Computed values

An O atom (bonded to 1 In, 2 Ga and 1 Zn; 3.79 Å from the defect) at an O vacancy holding one H (charge +1; as H on metal; the missing O was bonded to 3 Ga; nearest metals Ga at 1.6 Å, Ga at 2.1 Å, Ga at 2.7 Å, Ga at 2.8 Å and In at 3.3 Å) in a-InGaZnO4 (cooling rate 3 K/ps) was studied in HSE06 on r2SCAN geometries (remark: such values missed their lab check; a learned potential made the glass; includes a lasting rearrangement of the glass), where its quadrupole coupling C_Q of ¹⁷O equals -2.88 MHz.